Computed values

amorphous InGaZnO4 (cooled at 270 K/ps), O atom (bonded to 1 In and 2 Ga; to 1 In, 2 Ga and 1 Zn without the defect; 3.80 Å from the defect) at an O vacancy (charge +2; the missing O was bonded to 2 In and 2 Zn; nearest metals Zn at 1.6 Å, Zn at 1.9 Å, In at 2.5 Å, In at 2.6 Å and Ga at 3.0 Å) by r2SCAN meta-GGA (remark: such values missed their lab check; a learned potential made the glass; includes a lasting rearrangement of the glass) => C_Q (e²qQ/h) of ¹⁷O 4.07 MHz, η_Q 0.28